Simulation summary

In3AlP3Sb (R3m), neutral Sb vacancy, 32-atom cell by HSE => calculated E_LUMO − E_HOMO 0.000 eV
Ge3Si5 (Amm2), neutral Si vacancy (next to 4 Si), under +4.5% of biaxial strain in the (001) plane, 32-atom cell by PBEsol0 (remark: doubtful: the moment doesn't fit the electron count, so bands are partly filled on this k-mesh) => calculated E_LUMO − E_HOMO 0.000 eV, total magnetization of the cell 1 Bohr magnetons, highest spin magnetic moment among all atomic sites 0.131 Bohr magnetons
PtPdSe2S2 (P-1), neutral S vacancy (next to 2 Pt and 1 S), 24-atom cell by rev-vdW-DF2 => calculated E_LUMO − E_HOMO 0.156 eV
1T-hafnium diselenide, selenium-site arsenic, 1 in every 18 substituted by PBE+D3(BJ) => calculated E_LUMO − E_HOMO 0.000 eV
Pb2Bi2Te5 (P-3m1), In substituting for Pb, 1 in 8 by rVV10 => calculated E_LUMO − E_HOMO 0.000 eV
ordered MoSSe0.25Te0.75 (P3m1, trigonal), neutral sulfur vacancy (site 1 of 4), 36-atom host supercell by GGA-PBE => calculated E_LUMO − E_HOMO 0.000 eV
Sc5AlN6 (P2/m), S substituting for N (site 2 of 4), 1 in 12 by LDA => calculated E_LUMO − E_HOMO 0.000 eV
ordered Ge0.2Si0.8 (C2/m, monoclinic), germanium-site gallium, 1 in every 6 substituted by LDA => calculated E_LUMO − E_HOMO 0.000 eV
Hf2O8TiV (P1, triclinic) by HSE => calculated E_LUMO − E_HOMO 2.733 eV, highest spin magnetic moment among all atomic sites 0.748 Bohr magnetons
AsCa2H (P4/mmm, tetragonal), arsenic-site sulfur, 1 in every 8 substituted by r²SCAN => calculated E_LUMO − E_HOMO 0.000 eV
ordered Ge0.1Si0.9 (Imm2, orthorhombic), neutral silicon vacancy (site 5 of 5), 30-atom host supercell by GGA-PBE => calculated E_LUMO − E_HOMO 0.000 eV
nitratine (sodium nitrate) (R-3c, rhombohedral), sodium-site mercury, 1 in every 8 substituted by AM05 => calculated E_LUMO − E_HOMO 0.171 eV